an O vacancy near the interface of amorphous HfO2 on amorphous In3GaZn2O8 (0.5 Å into the amorphous In3GaZn2O8 from interface 1, total charge 0, reaction: the O vacancy + H2 → 2 H on its cations) was studied in hybrid DFT (HSE06) (remark: one path at one site in one model; not checked against measurements), where its forward reaction barrier equals 1.01 eV, its E_TS − E_FS equals 1.01 eV and its ΔE_rxn equals 0.00 eV.